Computed values

crystal & symmetry & system & method & remark & surface energy [J/m²] \\
\hline
(010) La2Co2Ge2N surface & C2/m & t_film = 9.8 Å & DFT-r2SCAN & - & 1.49 \\
(101) BaIn2Te4 surface & P4/nbm & t_film = 13.6 Å & DFT (LDA) & doubtful: it includes the strain energy of another functional's geometry & 0.49 \\
(010) PtSbSe surface & Pmn21 & t_film = 10.3 Å & DFT-r2SCAN & - & 1.30 \\
(110) Zr2AuZn surface & P4/mmm & t_film = 4.4 Å & DFT-HSE06 & doubtful: it includes the strain energy of another functional's geometry & 1.62 \\
(111) antifluorite K2IrBr6 surface & - & t_film = 17.6 Å & HISS+SOC & doubtful: it includes the strain energy of another functional's geometry & 0.06 \\
(101) AcZnAsO surface & P4/nmm & t_film = 7.6 Å & DFT-PBEsol & - & 0.80 \\
(110) Sc2Zr3C4 surface & C2/m & t_film = 12.5 Å & r2SCAN+SOC & doubtful: it includes the strain energy of another functional's geometry & 2.89 \\
CaNi2SiAs & I4mm & (100) surface, 7.9 Å film & BLYP & doubtful: it includes the strain energy of another functional's geometry & 0.76 \\
Ti5Te & Cmmm & (100) surface, 6.0 Å film & DFT-r2SCAN & - & 1.52 \\
(10-10) ScTiNi surface & P-62m & t_film = 9.1 Å & DFT-PBEsol & - & 2.16 \\
(010) MnB4 surface & Pnnm & t_film = 16.0 Å & DFT-HSE06 & doubtful: it includes the strain energy of another functional's geometry & 4.07 \\
Mg4NbPd5 & P4/mmm & (101) surface, 8.7 Å film & r2SCAN+rVV10 & doubtful: it includes the strain energy of another functional's geometry & 1.85 \\
Ag3AsSe4 & Pmn21 & (100) surface, 15.9 Å film & PET-OMat-S (machine-learned potential) & - & 0.16 \\
(100) SrRhGe3 surface & I4mm & t_film = 6.6 Å & PET-OMat-S (machine-learned potential) & - & 0.74 \\
(110) Y3Cu2 surface & Cmmm & t_film = 8.5 Å & mBEEF & doubtful: it includes the strain energy of another functional's geometry & 1.17 \\
Co2Cu5 & I4/mmm & (110) surface, 8.8 Å film & DFT-PBEsol & - & 2.12 \\